Computed values

* ZnInGaO4 (R3m), As on Zn's site, ordered model, charge +1: r²SCAN distance of the arsenic atom from its nominal lattice position 0.09 angstrom